Computed values

Cs4ThO4 (C2/m, #12) was studied in r2SCAN+rVV10 shifted to the HSE06 gap, where its principal refractive index at 589 nm (21° from a) equals 1.95, its real part of the refractive index for E ∥ b at 589 nm equals 1.99 and its RI at 589 nm (10° from the c axis) equals 2.00.
Within r2SCAN+rVV10 shifted to the HSE06 gap, RbSbP2S6 (P21, #4) is found to have a real part of the refractive index for E ∥ b at 589 nm of 2.48, a principal refractive index at 589 nm (29° from a) of 2.55 and a RI at 589 nm (31° from the c axis) of 2.68.